Calculated properties

With HSE06-D3(BJ)//r2SCAN+rVV10 with a CCSD(T) cluster correction, we obtain for the etch step (*N)SiF3 + Cl(g) → *N• + SiClF3(g) (Cl• breaking the last Si-N back bond, from the Si side; once the site has reacted with 2 HF) on β-Si3N4(0001) with 6.0 F and 6.0 NH per nm² (1.50 nm² cell) (remark: not checked against measurements) a desorption energy of the gaseous product of 0.37 eV. Calculations on the reaction O-H* + AlMe3 → O-AlMe2* + CH4 (first ligand exchange) on α-cristobalite SiO2(101) bearing 2.4 OSiMe3 groups and 2.4 OH groups per nm² (slab area 1.63 nm² per cell) with HSE06-D3(BJ)//r2SCAN+rVV10 with a CCSD(T) cluster correction (remark: not checked against measurements; includes a rearrangement after desorption) yield a desorption energy of the gaseous product of -0.22 eV. With r2SCAN+rVV10, we obtain for the etch step *OH + *OH → *O + H2O(g) (H2O forming from OH and a neighbouring OH; once the site has reacted with 2 HCl) on adsorbate-free α-Al2O3(1-102) (supercell cross-section 1.22 nm²) (remark: not checked against measurements; a better way to the gas may need less) a desorption energy of the gaseous product of 2.58 eV. With RPBE//r2SCAN+rVV10, we obtain for the reaction C(CH3)3* → H* + CH2C(CH3)2(g) (β-hydride elimination; the group's β H atom goes to the As atom that bore the alkyl) at two atoms of one trimer (As-C(CH3)3 and bare As) on otherwise clean GaAs(111)B-2×2 (periodic surface cell, 1.66 nm²) (remark: not checked against measurements; other bonds change too) a desorption energy of the gaseous product of -0.20 eV. Calculations on the etch step (*GeH)(*Si)2Si(OH) + HF(g) + H2O(g) → (*GeH)(*Si)SiF(OH) + *SiH + H2O(g) (HF breaking the Si-Si back bond, with H2O as the proton's relay) on Si0.5Ge0.5(100), with OH on each dimer's Si and H on its Ge, on alternate sides of the row (at the Si that starts bonded to O at 1.66, Si at 2.35, Si at 2.36 and Ge at 2.47 Å, whose 2.35 Å bond breaks, 1.22 nm² cell) with HSE06-D3(BJ)//r2SCAN+rVV10 with a ωB97M-V cluster correction (remark: not checked against measurements; a better way to the gas may need less; one random arrangement of the alloy; other bonds change too) yield a desorption energy of the gaseous product of 0.46 eV. With HSE06-D3(BJ)//r2SCAN+rVV10, we obtain for the reaction NH3(g) + CH3* → NH2* + CH4(g) (exchange with a surface group; the molecule's H atom bonds to the surface group's C atom, and the rest of the molecule stays on the surface) at a surface Ga atom on otherwise clean (10-10) surface of GaN subjected to +1.5% strain in the surface plane (H on an adjacent N, 1.35 nm² surface cell) (remark: not checked against measurements; includes a rearrangement after desorption) a desorption energy of the gaseous product of -0.08 eV. Calculations on the reaction O-H* + O-TaCl4* → (O)2TaCl3* + HCl (later ligand exchange; following O-H* + TaCl5 → O-TaCl4* + HCl; the grafted Ta is bonded to one O of the surface; one surface proton has also moved) on amorphous Ta2O5 with 4.7 OH per nm² (1.27 nm² cell) with ωB97M-V//r2SCAN+rVV10 (remark: not checked against measurements; includes a rearrangement after desorption; may be largely strain; one patch of a glass that a learned potential made) yield a desorption energy of the gaseous product of -0.02 eV. Calculations on the etch step *La + *OH + HCl(g) → *La-Cl + H2O(g) (HCl turning OH into H2O) on hydroxylated hexagonal La2O3(0001), with 10.0 OH per nm² (1.20 nm² cell) with rev-vdW-DF2//r2SCAN+rVV10 (remark: not checked against measurements; includes a rearrangement after desorption; the surface has many forms, and lower ones may exist; the surface is metastable, as it has a lower form) yield a desorption energy of the gaseous product of 0.31 eV. Calculations on the etch step *Ti + *OH + HF(g) → *Ti-F + H2O(g) (HF turning OH into H2O; once the site has reacted with 1 HF) on (110)-oriented rutile TiO2 with a bare surface (1.15 nm^2 surface supercell) with r2SCAN+rVV10 (remark: not checked against measurements; a better way to the gas may need less; sensitive to the slab's thickness) yield a desorption energy of the gaseous product of 1.76 eV. Calculations on the reaction F* + BF2* → BF3 (ligand's removal by a reducing agent's fragment; following BF3 → BF2* + F*; the grafted B is bonded to one Al of the surface) on bare Al(111) (1.10 nm² cell) with r2SCAN+rVV10 (remark: not checked against measurements; includes a rearrangement after desorption) yield a desorption energy of the gaseous product of -0.12 eV. With RPBE//r2SCAN+rVV10, we obtain for the reaction Si-H* + InMe2(dmp) → Si-InMe(dmp)* + CH4 (ligand exchange on a hydrogen-ended surface; dmp = 3-dimethylaminopropyl) on Si(100)-(2×1) with a monolayer of hydrogen (one H on every dimerized Si) (slab area 1.18 nm² per cell) (remark: not checked against measurements; includes a rearrangement after desorption) a desorption energy of the gaseous product of -0.63 eV. Calculations on the reaction O-H* + ZrCp(NMe2)3 → O-Zr(C5H5)(NMe2)2* + HNMe2 (first ligand exchange) on monoclinic ZrO2(-111) with a hydroxylated surface: terminal OH 2.3 nm⁻², bridging OH 2.3 nm⁻², H2O 2.3 nm⁻² (periodic surface cell, 1.33 nm²) with rev-vdW-DF2//r2SCAN+rVV10 (remark: not checked against measurements; includes a rearrangement after desorption) yield a desorption energy of the gaseous product of -0.34 eV. Calculations on the etch step *Zr + *NH2 + HCl(g) → *Zr-Cl + NH3(g) (HCl turning NH2 into NH3; once the site has reacted with 2 HCl) on clean ZrN(100) surface (1.36 nm^2 surface supercell) with r2SCAN+rVV10 (remark: not checked against measurements; a better way to the gas may need less) yield a desorption energy of the gaseous product of 1.54 eV. Calculations on the ligand transfer F* + MoO2Cl2 → Cl* + MoO2FCl, which hands Cl to a top Zn atom (originally bonded to 4 F and 1 O) on fluorinated wurtzite ZnO(10-10) with 11.9 F/nm² (1.34 nm^2 surface supercell) with HSE06-D3(BJ)//r2SCAN+rVV10 (remark: not checked against measurements; includes a rearrangement after desorption; other bonds change too; the surface is metastable, as it has a lower form) yield a desorption energy of the gaseous product of -0.01 eV. With r2SCAN+rVV10, we obtain for the ligand transfer Cl* + Sn(acac)2 → acac* + SnCl(acac), which hands acac to a top Zn atom (originally bonded to 4 Cl) on δ-ZnCl2(100) (1.82 nm² cell) (remark: not checked against measurements; includes a rearrangement after desorption; the product has a lower form) a desorption energy of the gaseous product of -0.10 eV. With rev-vdW-DF2//r2SCAN+rVV10, we obtain for the etch step *Ru + *OH + HBr(g) → *Ru-Br + H2O(g) (HBr turning OH into H2O; once the site has reacted with 1 HBr) on clean RuO2(110) surface (1.18 nm^2 surface supercell) (remark: not checked against measurements; a better way to the gas may need less; its electronic state is in doubt; r2SCAN+rVV10's magnetism here may be an artefact) a desorption energy of the gaseous product of 2.15 eV.